Computed values

GFN1-xTB (tight binding) predicts that Sn<sub>3</sub>Si<sub>5</sub> [I-42m] (remark: doubtful: the cell and its end members may not have kept one structure) has an energy of mixing from Sn and Si in the I41/amd structure of 9.084 meV/atom.